We ran DFT (r2SCAN) on orthorhombic RbPtO2 in #63 and found that its ΔHf is -1.05 eV atom⁻¹.
When monoclinic Li2YScSe4 in #10 is calculated with hybrid DFT (HSE06), the calculated energy gap is 2.20 eV.
We ran r2SCAN+rVV10 on orthorhombic Ba2MnInTe5 in #36 and found that its absolute value of the nuclear quadrupole coupling constant of indium is 163 MHz and its frequency of the uppermost In NQR line is 26.8 MHz.
We ran DFT (r2SCAN) on cubic YPd4Sn12 in #204 and found that its CIELAB lightness is 87, its redness (a*) is -4, its b* (CIELAB color) is 3 and its C*ab is 5.
When orthorhombic Y3MgAgAu2In2 in #38 is calculated with DFT (r2SCAN), the resistivity–mean free path product along the worst axis is 35.6 ×10⁻¹⁶ Ω m².
We ran DFT (r2SCAN) on hexagonal Nb3V2Si3 in #193 and found that its Nb 4d PDOS at EF (states/eV/Nb atom) is 1.22, its V 3d PDOS at EF (states/eV/V atom) is 0.61 and its Si 3p PDOS at EF (states/eV/Si atom) is 0.087.
We ran DFT (r2SCAN) on tetragonal Sc4Ru5Al in #123 and found that its volume-normalised absorption cross-section of a small spherical particle in water over 400–700 nm is 17 μm²/μm³ and its volume-normalised absorption cross-section of a small spherical particle in water over 700–1350 nm is 8.0 μm²/μm³.
When hexagonal Sr2Ag7Al12 in #174 is calculated with DFT (r2SCAN), the volume-normalised absorption cross-section of a small spherical particle in water over 400–700 nm is 11 μm²/μm³ and the volume-normalised absorption cross-section of a small spherical particle in water over 700–1350 nm is 4.0 μm²/μm³.
We ran r2SCAN+U on trigonal KPu2Cl6 in #162 and found that its size of the spin moment per plutonium atom with spin-orbit interaction included is 4.96 μB and its net spin magnetisation including spin-orbit coupling is 10.72 μB per formula unit.
We ran DFT (r2SCAN) on monoclinic BaAg3Sn2 in #12 and found that its Ba 5d PDOS at EF (states/eV/Ba atom) is 0.61, its Ag 4d PDOS at EF (states/eV/Ag atom) is 0.084, its Sn 5s PDOS at EF (states/eV/Sn atom) is 0.030 and its Sn 5p PDOS at EF (states/eV/Sn atom) is 0.86.
We ran DFT (r2SCAN) on trigonal RbLiZrF6 in #163 and found that its E above hull is 37 meV/atom, its energy of cohesion is 5.13 eV atom⁻¹ and its calculated density is 3.20 g cm⁻³.
We ran r2SCAN+rVV10 on monoclinic Sr4Ge2Bi5 in #10 and found that its avg. Bader charge (Sr) is 1.37 e, its avg. Bader charge (Ge) is -0.91 e and its avg. Bader charge (Bi) is -0.73 e.
We ran r2SCAN+rVV10 on monoclinic C6H6AsBrO3 in #14 and found that its EFG tensor eigenvalue Vzz for As is -10.7 ×10²¹ V/m², its EFG asymmetry parameter η at the As site is 0.62, its absolute value of the nuclear quadrupole coupling constant of arsenic is 80.8 MHz, its frequency of the uppermost As NQR line is 42.9 MHz, its EFG tensor eigenvalue Vzz for Br is 73.9 ×10²¹ V/m² and its EFG asymmetry parameter η at the Br site is 0.12.
When La2AgZn4Al3 in P-4m2 is calculated with DFT (r2SCAN), the C11 is 140 GPa, the C12 is 28.6 GPa, the C13 is 61.0 GPa, the C33 is 115 GPa, the C44 is 49.5 GPa and the C66 is 38.8 GPa.
When monoclinic Ag2Co2US6 in #12 is calculated with DFT (r2SCAN), the Ag 4d orbital occupancy per atom is 9.8, the barycentre of the filled part of the Ag 4d band referenced to the Fermi energy is -4.24 eV, the Co 3d orbital occupancy per atom is 7.7, the barycentre of the filled part of the Co 3d band referenced to the Fermi energy is -2.18 eV, the U 6d orbital occupancy per atom is 2.6 and the U 5f orbital occupancy per atom is 2.9.
We ran DFT (r2SCAN) on orthorhombic LaWMoSi2C in #47 and found that its EFG tensor eigenvalue Vzz for La is -14.2 ×10²¹ V/m², its EFG asymmetry parameter η at the La site is 0.05, its absolute value of the nuclear quadrupole coupling constant of lanthanum is 70.5 MHz, its frequency of the uppermost La NQR line is 15.1 MHz, its EFG tensor eigenvalue Vzz for W is 40.5 ×10²¹ V/m² and its EFG asymmetry parameter η at the W site is 0.71.
We ran hybrid DFT (HSE06) on Cu2GaTe2Se in Cc and found that its calculated band gap including spin-orbit coupling is 0.00 eV.
When KNH2 in P21/m is calculated with r2SCAN + spin-orbit coupling, the r2SCAN+SOC band gap is 2.82 eV.
When HfI2Br2 in P2/c is calculated with r2SCAN+rVV10, the me* along c is 1.5 m_e, the effective electron mass along a* is 5.5 m_e and the effective electron mass in the b direction is 8.4 m_e.
When cubic Sc2OsRh in #225 is calculated with DFT (r2SCAN), the density of states at the Fermi energy including spin-orbit interaction is 0.50 per eV per atom and the SOC-corrected cohesive energy is 5.99 eV atom⁻¹.
When tetragonal ZrSe2 (zirconium diselenide) in #87 is calculated with r2SCAN+rVV10, the ΔHf is -1.48 eV atom⁻¹.
When orthorhombic MgInGa4 in #71 is calculated with DFT (r2SCAN), the spectral width of the hyperbolic regime is 0.00 eV and the ⟨ε2^inter⟩ (800–2500 nm) is 54.
We ran DFT (r2SCAN) on hexagonal Ca2AuAl3 in #194 and found that its ε″ (interband, 3 eV) is 14 and its ε″ (interband, 5 eV) is 6.4.
When tetragonal ScNbNi4Al2 in #123 is calculated with DFT (r2SCAN), the resistivity–mean free path product along the worst axis is 12.0 ×10⁻¹⁶ Ω m².
When triclinic C18H32N4O4 in #2 is calculated with r2SCAN+rVV10, the density of states effective mass for electrons is 11 m_e, the effective density of states in the conduction band at 300 K is 9.4e+20 per cm³, the energy separation to the next conduction band is 0.10 eV, the valence-band hole effective mass is 11 m_e, the density of states effective mass of holes is 14 m_e and the NV (300 K) is 1.3e+21 per cm³.
When monoclinic EuScGe2O7 in #5 is calculated with DFT (r2SCAN), the me* (22° from c*) is 12 m_e and the effective electron mass in the b direction is 18 m_e.
When cubic TaFe4Sn in #216 is calculated with DFT (r2SCAN), the Ta magnetic moment is -0.80 μB and the Fe magnetic moment is 2.62 μB.
We ran DFT (r2SCAN) on tetragonal Ta2Pd9Al in #123 and found that its volume-normalised absorption cross-section of a small spherical particle in water over 400–700 nm is 8.6 μm²/μm³ and its volume-normalised absorption cross-section of a small spherical particle in water over 700–1350 nm is 2.3 μm²/μm³.
We ran DFT (r2SCAN) on hexagonal Y2Co3Ru in #194 and found that its total magnetic moment per atom is 0.00 μB per atom.
We ran DFT (r2SCAN) on rhombohedral La2NiSi in #160 and found that its Re(ε) at 633 nm is 3.9 and its imaginary dielectric function ε2(633 nm) is 16.
We ran r2SCAN+rVV10 on AgS2O6F2 in P-1 and found that its EFG tensor eigenvalue Vzz for F is 24.5 ×10²¹ V/m² and its EFG asymmetry parameter η at the F site is 0.01.
When ZrSi2 in P6222 is calculated with DFT (r2SCAN), the EFG tensor eigenvalue Vzz for Zr is 2.57 ×10²¹ V/m², the EFG asymmetry parameter η at the Zr site is 0.13, the absolute value of the nuclear quadrupole coupling constant of zirconium is 10.9 MHz, the frequency of the uppermost Zr NQR line is 3.27 MHz, the EFG tensor eigenvalue Vzz for Si is -2.95 ×10²¹ V/m² and the EFG asymmetry parameter η at the Si site is 0.48.